Calculated properties

[WC] cubic ordered Sc0.75In0.25N (Pm-3m) (remark: doubtful: it includes the strain energy of another functional's geometry): ΔH_mix relative to InN (Fm-3m) and ScN (Fm-3m) = 56.87 meV per atom